PBEsol run on HfNi5RuZn (No. 38) finished: mean density of states in a window of roughly ±0.4 eV centred on EF = 1.082 states/eV per atom, G_VRH = 58.48 GPa, Hill-averaged Young's modulus = 160.2 GPa, max. Γ phonon freq. (computed cell) = 274.8 cm-1, ΔE_mix vs. P-6m2 HfNi6Zn and P-6m2 HfRu6Zn = 29.88 meV atom⁻¹, Poisson's ratio from the Hill-averaged bulk and shear moduli = 0.369
r²SCAN run on Rb2ZrBr6 (No. 87) finished: unit cell dimension a = 7.563 Å, lattice parameter c = 10.97 Å
MACE-MPA-0 (machine-learned potential) run on RuBiSb (No. 14) finished: incompressibility = 93 GPa
r²SCAN run on Ce4Cu3PtIn2 (No. 38) finished: ΔHf = -0.47 eV per atom
LDA run on Ba2In3Bi2, thin (100)-oriented layer, thickness ≈ 12 Å, indices referred to the ordered cell finished: mean density of states in a window of roughly ±0.2 eV centred on EF = 0.575 states/eV per atom
HSE06 run on MoO2Cl2, hydrogen incorporated on the oxygen sublattice (site 2 of 2) in a sheet, sublattice concentration 1/8 finished: E_vac − E_CBM = 5.60 eV
r2SCAN+D3(BJ) run on MgSn2O3 (No. 25), 2D slab, 1L finished: cleavage energy Ecl = 0.40 J/m^2
r²SCAN run on Mo2Co5Rh (Amm2) (remark: doubtful: it includes the strain energy of another functional's geometry) finished: ΔE_mix vs. P63/mmc MoCo3 and P63/mmc MoRh3 = 13.82 meV atom⁻¹